Computed values

* FeGaSnZr₆ (P-6): r²SCAN DOS within ~0.2 eV of E_F 1.063 states/eV per atom
* Al₄N₂PSb (Amm2): TM DOS within ~0.2 eV of E_F 0.253 states/eV per atom